Simulation summary

Task: estimate the DFT-r2SCAN result for interstitial H in Pt13B2 in P-1.
Answer: binding energy of one added H atom -0.08 eV, volume that one added H atom takes up 3.4 Å³ and change of the cell's net moment with one H atom added 0.00 μB

Q: What does DFT-r2SCAN give for interstitial H in TmCu4Be in R3m (remark: 4f moments left out)?
A: The binding energy of one added H atom is 0.04 eV, the volume that one added H atom takes up is 2.2 Å³ and the change of the cell's net moment with one H atom added is 0.00 μB.